Simulation summary

Calculations on gaseous BiMe2 (name: dimethylbismuth) with CCSD(T)//ωB97X-D3(BJ) (remark: not checked against measurements) yield a vertical ionization potential of 7.15 eV, a vertical electron affinity of 0.80 eV, an adiabatic electron affinity of 0.93 eV and a vertical electron detachment energy of the anion of 0.89 eV.
Calculations on gaseous Se(iPr) (name: isopropylselenium) with r2SCAN-D4//ωB97X-D3(BJ) (remark: not checked against measurements) yield a vertical ionization potential of 8.52 eV, an adiabatic ionization energy (AIE) of 8.46 eV, a vertical electron affinity of 1.76 eV, an adiabatic electron affinity of 1.82 eV and a vertical electron detachment energy of the anion of 1.85 eV.
Calculations on gaseous PtO2 (name: platinum dioxide) with ωB97M-V//ωB97X-D3(BJ) (remark: not checked against measurements; unsure, as CCSD(T) disagrees; the double hybrid and the other functionals disagree; spin-contaminated) yield a vertical ionization potential of 11.36 eV.
With B2GP-PLYP-D3(BJ)//ωB97X-D3(BJ), we obtain for gaseous In(EtCp)Me2 (name: (ethylcyclopentadienyl)dimethylindium) (remark: not checked against measurements) a vertical ionization potential of 7.78 eV, a first adiabatic ionization energy (cation relaxes to a rearranged structure) of 7.16 eV, an adiabatic EA with rearrangement of the anion of 0.48 eV and a vertical photodetachment energy of the anion in its rearranged form of 1.40 eV.
Calculations on gaseous NbF5(CO) (name: carbonylpentafluoroniobium) with PBE0-D3(BJ)//ωB97X-D3(BJ) (remark: not checked against measurements) yield a vertical ionization potential of 13.83 eV, a first adiabatic ionization energy (cation relaxes to a rearranged structure) of 11.51 eV, a vertical electron affinity of 1.04 eV, an adiabatic electron affinity of 2.18 eV and a vertical electron detachment energy of the anion of 3.05 eV.
Calculations on gaseous In(CH2tBu)Cl2 (name: dichloro(neopentyl)indium) with r2SCAN-D4//ωB97X-D3(BJ) (remark: not checked against measurements) yield a vertical ionization potential of 9.49 eV, a vertical electron affinity of 0.27 eV, an adiabatic electron affinity of 1.68 eV and a vertical electron detachment energy of the anion of 2.56 eV.
With PBE0-D3(BJ)//ωB97X-D3(BJ), we obtain for gaseous ZrCl3(NEtMe) (name: trichloro(ethylmethylamido)zirconium) (remark: not checked against measurements) a vertical ionization potential of 8.95 eV, an adiabatic ionization energy (AIE) of 8.31 eV, a vertical electron affinity of 0.42 eV, an adiabatic electron affinity of 1.03 eV and a vertical electron detachment energy of the anion of 1.57 eV.
With r2SCAN-D4//ωB97X-D3(BJ), we obtain for gaseous TaCl5(thf) (name: pentachloro(tetrahydrofuran)tantalum) (remark: not checked against measurements) a vertical ionization potential of 9.63 eV, an adiabatic ionization energy (AIE) of 9.25 eV, a vertical electron affinity of 1.69 eV, an adiabatic electron affinity of 1.97 eV and a vertical electron detachment energy of the anion of 2.19 eV.
With r2SCAN-D4//ωB97X-D3(BJ), we obtain for gaseous FeCl (name: iron monochloride) (remark: not checked against measurements; a ground state's spin is unsure) a vertical ionization potential of 8.14 eV, an adiabatic ionization energy (AIE) of 7.98 eV, a vertical electron affinity of 1.65 eV and an adiabatic electron affinity of 1.67 eV.
Calculations on gaseous Ga(CH2tBu)Cl2 (name: dichloro(neopentyl)gallium) with r2SCAN-D4//ωB97X-D3(BJ) (remark: this method's mean absolute error is over its lab check's limit) yield a vertical ionization potential of 9.73 eV.
With B2GP-PLYP-D3(BJ)//ωB97X-D3(BJ), we obtain for gaseous PtBr4 (name: platinum tetrabromide) (remark: not checked against measurements; a ground state's spin is unsure) a vertical ionization potential of 9.91 eV, an adiabatic ionization energy (AIE) of 9.72 eV, a vertical electron affinity of 4.35 eV and an adiabatic electron affinity of 4.48 eV.
Calculations on gaseous GaCl3(NMe3) (name: trichloro(trimethylamine)gallium) with PBE0-D3(BJ)//ωB97X-D3(BJ) (remark: not checked against measurements) yield a vertical ionization potential of 10.30 eV, an IP_ad (cation is a complex of weakly interacting fragments) of 8.88 eV, an adiabatic electron affinity of 0.54 eV and a vertical electron detachment energy of the anion of 2.12 eV.
With B2GP-PLYP-D3(BJ)//ωB97X-D3(BJ), we obtain for gaseous Se(NH2) (name: amidoselenium) (remark: not checked against measurements) a vertical ionization potential of 8.62 eV, an adiabatic ionization energy (AIE) of 8.56 eV, a vertical electron affinity of 0.80 eV, an adiabatic electron affinity of 1.30 eV and a vertical electron detachment energy of the anion of 1.58 eV.
Calculations on gaseous GeMe2Cl2 (name: dichlorodimethylgermane) with PBE0-D3(BJ)//ωB97X-D3(BJ) (remark: not checked against measurements) yield a vertical ionization potential of 10.32 eV, an adiabatic ionization energy (AIE) of 9.93 eV, an adiabatic electron affinity of 0.65 eV and a vertical electron detachment energy of the anion of 2.64 eV.
Calculations on gaseous NiCl2(py) (name: dichloro(pyridine)nickel) with r2SCAN-D4//ωB97X-D3(BJ) (remark: not checked against measurements) yield a vertical ionization potential of 9.00 eV, a vertical electron affinity of 1.92 eV, an adiabatic electron affinity of 1.94 eV and a vertical electron detachment energy of the anion of 2.11 eV.
Calculations on gaseous CrI (name: chromium monoiodide) with PBE0-D3(BJ)//ωB97X-D3(BJ) (remark: not checked against measurements; includes a large, rough spin-orbit shift) yield a vertical ionization potential of 7.92 eV and an adiabatic ionization energy (AIE) of 7.93 eV.